Calculated properties

DFT (r2SCAN) gives Li2Ba2ZrSe3S2 (C2/m) a hole eff. mass (directional harmonic avg.) of 0.780 m_e and a highest zone-center phonon frequency of the computed cell of 416.4 cm^-1.

DFT (LDA) predicts that Hg4SSeTe2 (R-3m) (at 1.5 GPa) has a calculated band gap of 0.0 eV.

hybrid DFT (HSE06) predicts that trigonal Mg1 Se2 Te2 Zn3 (P3m1) (biaxially strained by -1.2% in the (0001) plane) has a lowest zone-centre optic mode frequency (negative when imaginary) of 31.31 cm^-1.

TM gives tetragonal Cu2 O2 Sr1 (I4$_{1}$/amd) a calculated min. direct gap of 1.661 eV. In experiments on it, the band gap is 3.3 eV (tetragonal, direct).